Calculated properties

[rev-vdW-DF2] Ge2SbS2I3 (No. 63): d_max from I to its first coordination shell = 3.362 Å
[WC] tetragonal PbVO3, without spin polarization (remark: doubtful: it includes the strain energy of another functional's geometry): ΔE with respect to the FM-initialized state = -188.7 meV per V atom
[GGA-PBE] CdCl2, ultrathin sheet: avg. NN distance r_NN = 2.676 Å, out-of-plane distance between the outermost atoms = 2.889 Å, lattice parameter a = 3.901 Å, avg. NN distance at the Cd site (6 neighbors) = 2.676 Å
[GGA-PBE] Sc2GaAlO6 (No. 146) (remark: doubtful): harmonic average of the effective mass of holes over crystal directions = 2.029 m0
[HSE06@PBE] In2PI (R3m): theoretical bandgap = 1.24 eV
[HSE] La3AgSiS7 (No. 173), -0.75% uniaxial strain parallel to [0001]: theoretical bandgap = 2.81 eV
[PET-OMAD-S (machine-learned potential)] In2GaAl2Sb5 (No. 8): lowest optical phonon frequency at Γ (imaginary shown as negative) = 39.20 cm-1
[PET-OMat-S (machine-learned potential)] CoAl (No. 12): atomic volume = 12.1 Å³/atom
[MACE-MPA-0 (machine-learned potential)] ReNiSb (F-43m): E_f = 0.62 eV per atom
[GGA-PBE] rutile GeO2 (No. 136), biaxially strained by +1% in the (100) plane: cell parameter along the c axis = 2.937 Å, density = 5.885 g cm⁻³, avg. NN distance r_NN = 1.911 Å, smallest first-neighbour distance of oxygen = 1.911 Å, d_max from O to its first coordination shell = 1.948 Å, relative change in the (100) interplanar spacing = -1.092 %; vs experimental value: unstrained GeO2 (argutite (tetragonal), P42/mnm): a = 4.395, c = 2.852 Å; unstrained GeO2 (tetragonal, P42/mnm): density 6.24 g/cm³
[DFT-LDA] RuRh (No. 221) (remark: doubtful: it includes the strain energy of another functional's geometry): energy relative to the CuPt-type phase = 525.4 meV per atom
[r²SCAN] MgSO4 (No. 63), uniaxial [010] strain of -2.25%, laterally clamped: harmonic average of the effective mass of holes over crystal directions = 2.034 m0, E_strain = 3.110 meV per atom, uniaxial stress σ (positive in tension) = -3.396 GPa
[GGA-PBE] Ti2CuAl (No. 47): density = 5.061 g cm⁻³, avg. NN distance r_NN = 2.659 Å, lattice parameter a = 2.908 Å, b = 3.914 Å, cell parameter along the c axis = 5.368 Å, avg. NN distance at the Ti site (12 neighbors) = 2.788 Å
[EAM (force field)] CoCuAl2 (No. 160), biaxially strained by +3% in the (10-10) plane: atomic volume = 14.4 Å³/atom
[GGA-PBE] Al2NP (No. 156) (remark: without LO-TO splitting): highest phonon wavenumber at q = 0 (without LO–TO splitting) = 631 cm-1
[optB88-vdW] WMo3C4 (Imm2), +4.5% shear strain between [001] and [010]: electronic DOS in a window of about ±0.2 eV centered on the Fermi energy = 0.202 states/eV per atom